With rVV10, we obtain for monoclinic Si2H7NS (Cc, monoclinic) ((001) biaxial strain, ε = +0.75%) an electron band mass of 0.58 m_e.